{"formula": "Sb2Se", "sg": "C2/m, #12", "xc": "r2SCAN+rVV10", "mean Bader effective charge Q_B of Sb [e]": 0.32, "mean Bader effective charge Q_B of Se [e]": -0.64}
{"formula": "VPuCsCl6", "sg": "P312, #149", "xc": "r2SCAN+U", "mean Bader effective charge Q_B of Cs [e]": 0.91, "mean Bader effective charge Q_B of Pu [e]": 2.07, "mean Bader effective charge Q_B of V [e]": 1.46, "mean Bader effective charge Q_B of Cl [e]": -0.74}